Task: estimate the PBEsol result for the (100) facet of K2PtAs2 (Cmcm, orthorhombic) (9.5 Å film).
Answer: γ_surf 0.34 J m-2

Task: estimate the HSE06 result for the (10-10) facet of Ca3Pd2Ga3Ge (P-62m, hexagonal) (18.8 Å film) (remark: doubtful: it includes the strain energy of another functional's geometry).
Answer: γ_surf 0.91 J m-2

Q: What does AM05 give for the (110) facet of Ag4Cu (P4/nmm, tetragonal) (8.1 Å film) (remark: doubtful: it includes the strain energy of another functional's geometry)?
A: The γ_surf is 1.22 J m-2.

Q: What does N12 give for the (100) surface of LaSb2 (P4/nmm) (4.5 Å film)?
A: The γ_surf is 0.71 J m-2.

Q: What does HSE06 give for the (010) facet of MnCO3 (P2/c, monoclinic) (14.3 Å film) (remark: not the ground state)?
A: The γ_surf is 0.73 J m-2.

Task: estimate the r2SCAN result for the (11-20) facet of Mn2IrN (P-6m2, hexagonal) (6.6 Å film) (remark: doubtful: the cells may be in different spin or electronic states, so their differences needn't come from the stated change).
Answer: γ_surf 1.33 J m-2

Task: estimate the r2SCAN result for the (110) facet of InGaSb2 (Pmc21, orthorhombic) (3.9 Å film).
Answer: γ_surf 0.38 J m-2

Task: estimate the SevenNet-0 (machine-learned potential) result for the (100) surface of Ba2Y2Ge2O (I4/mmm) (9.3 Å film).
Answer: γ_surf 0.58 J m-2